Calculations on the (010) surface of Zr2RhAu6 [C2/m] (7.7 Å film) with r2SCAN+SOC yield a work function φ of 4.55 eV.